BaCaAu2As2 (11-20) surface (No. 164), 4.5 Å film by DFT (r2SCAN) => electron affinity 2.86 eV